Hf3TiB4 [Cmmm, orthorhombic], pressure: 12 GPa / DFT-PBEsol / volume 12 Å³ per atom
Mg5Cd3S8 [Cmm2] / PET-MAD-S 1.6 (machine-learned potential) / volume 24 Å³ per atom
CrSe2, sheet / DFT-PBEsol (remark: not the ground state) / net magnetic moment 0.7 μB per atom
HfZrN2Cl2, 2D form / DFT-PBEsol (remark: doubtful) / ionization potential 6.7 eV